First-principles data

Calculations on a free-standing (001) film of 6 cation layers cut from monoclinic (P21/c) HfO2 (with 1 × (O added as a peroxide) on each face per 26 Å² cell) with HSE06 on r²SCAN+rVV10 geometries (remark: not checked against measurements; the k-mesh can miss a band edge) yield a mean electron affinity χ of the two faces, referenced to the bulk conduction band minimum of 3.00 eV.

Calculations on an isolated slab with 6 metal-atom layers built from bulk P21/c ZrO2 in the (001) orientation (under +3% biaxial strain, clean surfaces) with one-shot HSE06 on r²SCAN+rVV10 orbitals and geometries (remark: not checked against measurements; the k-mesh can miss a band edge) yield a mean electron affinity χ of the two faces, referenced to the bulk conduction band minimum of 2.90 eV.

Calculations on an antipolar Pbca Hf0.5Zr0.5O2 (010) slab in vacuum (6 cation layers) (orientation given for a 10.0 Å × 5.2 Å × 5.1 Å cell, alternating hafnium and zirconium planes, biaxial strain ε = +3%, bare surfaces) with one-shot HSE06 on r²SCAN+rVV10 orbitals and geometries (remark: not checked against measurements; it may have no barrier to the lower form; only metastable; the k-mesh can miss a band edge) yield a χ (from bulk CBM, face with higher E_vac) of 4.05 eV and an electron affinity E_vac − E_C (bulk E_C, lower of the two faces' vacuum levels) of 3.64 eV.